Task: estimate the DFT-r2SCAN result for BaAcF5 in C2/c.
Answer: number of electrons in occupied 5p states per Ba atom 5.9, centroid of the occupied Ba 5p PDOS (E_VBM = 0) -8.54 eV, number of electrons in occupied 6d states per Ac atom 0.9, centroid of the occupied Ac 6d PDOS (E_VBM = 0) -1.77 eV, number of electrons in occupied 5f states per Ac atom 0.4 and centroid of the occupied Ac 5f PDOS (E_VBM = 0) -1.24 eV

Q: What does r²SCAN+U give for AgFeMo₂O₈ in C2/c?
A: The number of electrons in occupied 4d states per Ag atom is 9.9, the centroid of the occupied Ag 4d PDOS (E_VBM = 0) is -1.07 eV, the number of electrons in occupied 3d states per Fe atom is 5.6, the centroid of the occupied Fe 3d PDOS (E_VBM = 0) is -6.42 eV, the number of electrons in occupied 4d states per Mo atom is 3.4 and the centroid of the occupied Mo 4d PDOS (E_VBM = 0) is -4.64 eV.